First-principles data

crystal, space group, case, functional, volume per atom [Å3/atom]
Cs₂H₂Te, "C2/c, No. 15", -, DFT (LDA), 31.6
Au₃SSe₃V, "R3m, No. 160", -, DFT-r2SCAN, 26.5
N₂OTaY, "P4mm, No. 99", external pressure of 10 GPa, DFT-HSE06, 12.6
Cd₄S₃Te, "Cmmm, No. 65", -, DFT-r2SCAN, 22.3